compound & system & theory & remark & change in standard Gibbs free energy at 25 °C [kJ/mol] \\
\hline
aqueous conversion of [Mg(HPO4)(H2O)5] (octahedral, singlet, ligand bound by 1 phosphoryl O, protonated at phosphoryl O) to [Mg(HPO4)(H2O)4] (trigonal bipyramidal, singlet, ligand bound by 1 phosphoryl O, protonated at phosphoryl O) & balanced by liquid water; ligand, in any protonation state: phosphate & r²SCAN-D4/SMD//B3LYP-D4 with no outer waters & not checked against measurements & 19.2 \\
aqueous conversion of [Ti(C5HF6O2)(OH)3(H2O)] (distorted octahedral, singlet, ligand bound by 2 carbonyl O) to [TiO(C5HF6O2)(OH)(H2O)] (square pyramidal, singlet, ligand bound by 2 carbonyl O) & balanced by liquid water; ligand, in any protonation state: hexafluoroacetylacetonate & r²SCAN-D4/SMD//B3LYP-D4 with no outer waters & not checked against measurements & 25.0 \\
aqueous conversion of [Co(OH)(H2O)5]⁺ (octahedral, quartet) to [Co(OH)(H2O)3]⁺ (tetrahedral, quartet) & balanced with H2O(l) & LC-ωPBE-D3(BJ)/SMD//B3LYP-D4 with no outer waters & not checked against measurements & 3.5 \\
aqueous conversion of [HfF4(H2O)2] (octahedral, singlet) to [HfF4(H2O)3] (capped trigonal prismatic, singlet) & balanced with H2O(l) & PBE0-D3(BJ)/SMD//B3LYP-D4 with no outer waters & not checked against measurements & 21.5 \\
aqueous conversion of [Fe(C2H8N2)(OH)(H2O)3]²⁺ (octahedral, sextet, ligand bound by 2 amine N) to [Fe(C2H8N2)(OH)(H2O)2]²⁺ (trigonal bipyramidal, sextet, ligand bound by 2 amine N) & balanced by liquid water; ligand, in any protonation state: ethylenediamine & LC-ωPBE-D3(BJ)/SMD//B3LYP-D4 with no outer waters & not checked against measurements & 14.6 \\
aqueous conversion of [Fe(OH)3(H2O)]⁻ (distorted tetrahedral, quintet) to [Fe(OH)3]⁻ (trigonal planar, quintet) & balanced with H2O(l) & PBE0-D3(BJ)/SMD//B3LYP-D4 with no outer waters & not checked against measurements & -21.4 \\
aqueous conversion of [Ru(C6H4O2)(H2O)4]⁺ (octahedral, doublet, ligand bound by 2 phenolic O) to [Ru(C6H5O2)(OH)(H2O)3]⁺ (octahedral, doublet, ligand bound by 1 phenolic O and 1 phenolic OH, protonated at coordinated phenolic O) & balanced by liquid water; ligand, in any protonation state: catecholate & r²SCAN-D4/SMD//B3LYP-D4 with no outer waters & not checked against measurements & 23.5 \\
aqueous conversion of [In(C2H3O2)(OH)(H2O)4]⁺ (octahedral, singlet, ligand bound by 1 carboxyl O) to [In(C2H3O2)(OH)(H2O)4]⁺ (pentagonal bipyramidal, singlet, ligand bound by 2 carboxyl O) & ligand, in any protonation state: acetate & LC-ωPBE-D3(BJ)/SMD//B3LYP-D4 with no outer waters & not checked against measurements & 8.3 \\
aqueous conversion of [In(C6H5N3)(H2O)5]³⁺ (octahedral, singlet, ligand bound by 1 ring N, protonated at ring N) to [In(C6H5N3)(H2O)6]³⁺ (pentagonal bipyramidal, singlet, ligand bound by 1 ring N, protonated at ring N) & balanced by liquid water; ligand, in any protonation state: benzotriazole & LC-ωPBE-D3(BJ)/SMD//B3LYP-D4 with no outer waters & not checked against measurements & 25.5 \\
aqueous conversion of [ScF2(H2O)4]⁺ (octahedral, singlet) to [ScF2(H2O)5]⁺ (pentagonal bipyramidal, singlet) & balanced with H2O(l) & PBE0-D3(BJ)/SMD//B3LYP-D4 with no outer waters & not checked against measurements & 23.8 \\
aqueous conversion of [Zr(H2PO4)(OH)(H2O)6]²⁺ (dodecahedral, singlet, ligand bound by 1 phosphoryl O, protonated at phosphoryl O ×2) to [Zr(HPO4)(H2O)6]²⁺ (dodecahedral, singlet, ligand bound by 2 phosphoryl O, protonated at phosphoryl O) & balanced by liquid water; ligand, in any protonation state: phosphate & LC-ωPBE-D3(BJ)/SMD//B3LYP-D4 with no outer waters & not checked against measurements & -14.1 \\
aqueous conversion of [Ta(NO2)(OH)4(H2O)] (distorted octahedral, singlet, ligand bound by 1 O) to [Ta(NO2)(OH)4] (octahedral, singlet, ligand bound by 2 O) & balanced by liquid water; ligand, in any protonation state: nitrite & r²SCAN-D4/SMD//B3LYP-D4 with no outer waters & not checked against measurements & 10.6 \\
aqueous conversion of [Hf(C2H2O3)(OH)2(H2O)3] (pentagonal bipyramidal, singlet, ligand bound by 1 alcohol O and 1 carboxyl O) to [Hf(C2H2O3)(OH)2(H2O)2] (octahedral, singlet, ligand bound by 1 alcohol O and 1 carboxyl O) & balanced by liquid water; ligand, in any protonation state: glycolate & r²SCAN-D4/SMD//B3LYP-D4 with no outer waters & not checked against measurements & -9.3 \\
aqueous conversion of [MoO2(H3SiO4)(OH)(H2O)2] (distorted octahedral, singlet, ligand bound by 1 O, protonated at O ×3) to [MoO2(H3SiO4)(OH)] (tetrahedral, singlet, ligand bound by 1 O, protonated at O ×3) & balanced by liquid water; ligand, in any protonation state: silicate & LC-ωPBE-D3(BJ)/SMD//B3LYP-D4 with no outer waters & not checked against measurements & -17.1 \\
the aqueous conversion of [MoOF(OH)2(H2O)2] (distorted octahedral, doublet) to [MoOF(OH)2(H2O)] (trigonal bipyramidal, doublet) & balanced by liquid water & r²SCAN-D4/SMD//B3LYP-D4 with no outer waters & not checked against measurements & 10.3 \\
the aqueous conversion of [CeO(H2O)6]²⁺ (pentagonal bipyramidal, singlet) to [CeO(H2O)7]²⁺ (dodecahedral, singlet) & balanced by liquid water & ωB97M-V/SMD//B3LYP-D4 with 12 explicit outer waters and a learned potential's vibrations & not checked against measurements; unsure by about 10 kJ/mol & 13.0 \\
the aqueous conversion of [Al(C2H5O7P2)(OH)(H2O)3]⁻ (octahedral, singlet, ligand bound by 2 phosphoryl O, protonated at alcohol O and phosphoryl O) to [Al(C2H5O7P2)(OH)(H2O)2]⁻ (trigonal bipyramidal, singlet, ligand bound by 2 phosphoryl O, protonated at alcohol O and phosphoryl O) & balanced by liquid water; ligand, in any protonation state: 1-hydroxyethane-1,1-diphosphonate & ωB97M-V/SMD//B3LYP-D4 with no outer waters & not checked against measurements & 2.0 \\
the aqueous conversion of [NbOF2(OH)(H2O)2] (distorted octahedral, singlet) to [NbOF2(OH)(H2O)] (trigonal bipyramidal, singlet) & balanced by liquid water & ωB97M-V/SMD//B3LYP-D4 with no outer waters & not checked against measurements & 16.8 \\
aqueous conversion of [Ce(O2)(H2O)6]²⁺ (distorted dodecahedral, singlet, ligand bound by 2 O) to [Ce(O2)(H2O)7]²⁺ (tricapped trigonal prismatic, singlet, ligand bound by 2 O) & balanced by liquid water; ligand, in any protonation state: peroxide & ωB97M-V/SMD//B3LYP-D4 with no outer waters & not checked against measurements; a structure keeps a stray imaginary mode & 4.0 \\
aqueous conversion of [Zn(C3H4N2)(H2O)5]²⁺ (octahedral, singlet, ligand bound by 1 ring N, protonated at ring N) to [Zn(C3H4N2)(H2O)4]²⁺ (trigonal bipyramidal, singlet, ligand bound by 1 ring N, protonated at ring N) & balanced by liquid water; ligand, in any protonation state: imidazole & r²SCAN-D4/SMD//B3LYP-D4 with no outer waters & not checked against measurements & 3.1 \\
aqueous conversion of [Co(C4H5O6)(H2O)4]⁺ (octahedral, quartet, ligand bound by 1 alcohol OH and 1 carboxyl O, protonated at alcohol O, carboxyl O and coordinated alcohol O) to [Co(C4H5O6)(H2O)5]⁺ (octahedral, quartet, ligand bound by 1 carboxyl O, protonated at alcohol O ×2 and carboxyl O) & balanced by liquid water; ligand, in any protonation state: L-tartrate & r²SCAN-D4/SMD//B3LYP-D4 with no outer waters & not checked against measurements & 6.6 \\
aqueous conversion of [RuF2(OH)3(H2O)]²⁻ (octahedral, doublet) to [RuF2(OH)3]²⁻ (square pyramidal, quartet) & balanced with H2O(l) & ωB97M-V/SMD//B3LYP-D4 with no outer waters & not checked against measurements & 42.8 \\
the aqueous conversion of [Ga(C3H2O4)(H2O)4]⁺ (octahedral, singlet, ligand bound by 2 carboxyl O) to [Ga(C3H3O4)(OH)(H2O)4]⁺ (octahedral, singlet, ligand bound by 1 carboxyl O, protonated at carboxyl O) & balanced by liquid water; ligand, in any protonation state: malonate & ωB97M-V/SMD//B3LYP-D4 with no outer waters & not checked against measurements & 20.0 \\
aqueous conversion of [Co(C3H4N2)(OH)(H2O)4]⁺ (octahedral, quartet, ligand bound by 1 ring N, protonated at ring N) to [Co(C3H4N2)(OH)(H2O)3]⁺ (trigonal bipyramidal, quartet, ligand bound by 1 ring N, protonated at ring N) & balanced by liquid water; ligand, in any protonation state: pyrazole & r²SCAN-D4/SMD//B3LYP-D4 with no outer waters & not checked against measurements & 3.9 \\